According to GGA-PBEsol, minrecordite (ZnCaC2O6) has an average volume per atom of 10.7 Å³/atom.

According to CHGNet 0.3.0 (machine-learned potential), GeSi3 in R3m has an average volume per atom of 21.2 Å³/atom.

According to PBE+D3(BJ), BiSb3Te6 in R3m (under biaxial strain of +0.75% in the (0001) plane) has a c-axis lattice parameter of 59.43 angstrom, a volumetric mass density of 6.908 g cm⁻³, an average nearest-neighbor distance of 3.056 angstrom, a shortest Bi–neighbor distance in the first coordination shell of 3.066 angstrom, a longest center-to-vertex distance in the Bi coordination polyhedron of 3.235 angstrom and a strain perpendicular to the (0001) plane of -0.838 %.

At the MACE-MPA-0 (machine-learned potential) level, a sheet of ZrSn3S8 (+0.75% uniaxial strain in its plane, at right angles to a shortest lattice vector) shows an E_strain of 0.445 meV atom⁻¹ and an in-plane uniaxial stress (+ tensile, − compressive) of 0.473 N/m.

According to PBE+U, SnNiAgO4 in Imma has an enthalpy of formation of -1.30 eV per atom.

According to GGA-PBE, 6H-SiC (initial symmetry P63mc, configuration 2) has an enthalpy of formation of -0.27 eV per atom. When it is measured, the formation enthalpy is -0.338 eV/atom (6H, 298 K).

At the vdW-DF2 level, CuNiTi in I4mm (+1% [110] uniaxial strain) shows a density of states N(E) averaged over approximately E_F ± 0.2 eV of 0.535 states/eV per atom, an avg. Fermi velocity v_F of 3.307 10⁵ m/s, an E_strain of 0.899 meV atom⁻¹ and a uniaxial stress (tension positive) of 2.179 GPa.

According to GGA-PBE, CuLiHBr in R3m (remark: doubtful) has a direction-averaged hole mass m_h (harmonic mean) of 2.753 m₀.

According to TPSS, Pb2LiO6I in Fm-3m (under biaxial strain of +3% in the (111) plane) has an electron band mass of 0.82 m₀.

At the GGA-PBEsol level, ZrHfCN in Cm (+1% biaxial strain in the (010) plane) shows a calculated E_gap of 0.00 eV.

At the PBE+D3(BJ) level, Zn2PCl in P3m1 (under biaxial strain of +1% in the (0001) plane) shows an E_strain of 1.888 meV atom⁻¹ and a mean biaxial stress (tension positive) of 1.336 GPa.

At the GGA-PBEsol level, a two-dimensional crystal of Nb2S3Se shows a density of states N(E) averaged over approximately E_F ± 0.2 eV of 0.812 states/eV per atom.